Simulation summary

DFT-r2SCAN run on Zn₂GaO₂N (space group Cmc2₁), (110) surface plane, ZnGaON-terminated, with ZnGaON beneath, from the bulk band edges finished: valence band maximum below the vacuum level = 6.21 eV
r2SCAN+rVV10 run on YbPdBi (space group F-43m), (110) surface, ending in YbPdBi over YbPdBi finished: γ_surf = 1.13 J/m²
r2SCAN+U+rVV10 run on Tl₃Ni₂F₇ (space group Cmmm) finished: E_exf per unit area = 21.6 meV/Å², exfoliation energy = 29 meV atom⁻¹, exfoliation energy from a more stable stacking = 26.8 meV/Å²
DFT-r2SCAN run on CrTa₂O₆ (space group P4₂/mnm), (110) surface plane, terminated by 3 O, with Cr₂Ta₄O₆ beneath finished: isotropic part of the surface stress tensor (positive for tension) = 0.8 N/m
r2SCAN with HSE06 band edges run on YSnF₇ (space group P2₁/c), F vacancy (V_{F}), Wyckoff position 4e at (0.48, 0.23, 0.36) finished: no. of unpaired electrons for defect charge +1 = 0.00, no. of unpaired electrons for defect charge 0 = 1, no. of unpaired electrons for defect charge -1 = 0.00
DFT-r2SCAN run on copper selenophosphate (space group I4̄2m), (101) surface plane, terminated by a half-occupied layer of Cu, with Se and Cu beneath, from the bulk band edges finished: electron affinity = 4.33 eV
DFT-HSE06 run on CdIn4P4Se (space group R3m), Y on Cd's site finished: E(+/0) - E_VBM = 1.25 eV, E_CBM - E(+/0) = 0.00 eV
r2SCAN+rVV10 run on SnIrS₃ (space group P2₁/m) finished: monolayer work function = 5.56 eV, layer height h from lowest to highest nucleus = 5.90 Å, center-to-center distance between adjacent layers in the bulk = 8.63 Å, minimum interatomic separation between neighbouring layers = 3.58 Å
r2SCAN with HSE06 band edges run on zinc-blende AlAs (space group F-43m), As on Al's site, in the growth that favours it most finished: energy of defect formation with the Fermi level at the gap centre = 1.40 eV
r2SCAN+rVV10 with HSE06 band edges run on InAlTe₃ (space group Cc), Sn incorporated on the In sublattice (Sn_{In}), growth conditions most conducive to defect formation finished: energy of defect formation with the Fermi level at the gap centre = 0.88 eV
r2SCAN with HSE06 band edges run on magnesium germanium nitride (space group Cm), Ce incorporated on the Mg sublattice (Ce_{Mg}), Wyckoff site 2a, x = 0.25, y = 0, z = 0.75 (remark: further charges may be stable) finished: FWHM at 300 K of the luminescence from electron capture by a centre of charge +2 = 0.49 eV
DFT-r2SCAN run on CaAl₂Ge₂O₈ (space group P3̄), (101̄1) surface plane, O-terminated, with Al beneath finished: ESS − EV (filled surface states) = 0.83 eV, isotropic part of the surface stress tensor (positive for tension) = 0.4 N/m